{"formula": "SrLa2IrO6", "sg": "P2_1/c, no. 14", "xc": "r2SCAN", "net moment [μB/atom]": 0.00}
{"formula": "BaCuSi2O6", "sg": "I41/acd", "xc": "r2SCAN", "net moment [μB/atom]": 0.00}
{"formula": "Nb3Co8Pt", "sg": "P3m1, no. 156", "xc": "r2SCAN", "net moment [μB/atom]": 1.15}
{"formula": "C14H12CuN6NiO2", "sg": "C2/c, no. 15", "xc": "r2SCAN+rVV10", "net moment [μB/atom]": 0.03}
{"formula": "Rb2NaPuBr6", "sg": "P2_1/c, no. 14", "xc": "r2SCAN+U", "net moment [μB/atom]": 0.50}
{"formula": "C24H18CuN2O8", "sg": "P-1, no. 2", "xc": "r2SCAN+rVV10", "net moment [μB/atom]": 0.02}
{"formula": "GeW6O18", "sg": "Amm2, no. 38", "xc": "r2SCAN+U", "net moment [μB/atom]": 0.00}
{"formula": "Yb2LuBiO6", "sg": "P2_1/c, no. 14", "xc": "r2SCAN", "net moment [μB/atom]": 0.00}
{"formula": "BiCu3O2(SeO3)2Cl", "sg": "Pmmn, no. 59", "xc": "r2SCAN+U+rVV10", "net moment [μB/atom]": 0.20}
{"formula": "Sr4Ca4Mn7FeO24", "sg": "Cm, no. 8", "xc": "r2SCAN+U", "net moment [μB/atom]": 0.18}
{"formula": "CsFeHfS3", "sg": "P-1", "xc": "r2SCAN", "net moment [μB/atom]": 0.00}
{"formula": "NbNi9As2", "sg": "P4/mmm, no. 123", "xc": "r2SCAN", "net moment [μB/atom]": 0.16}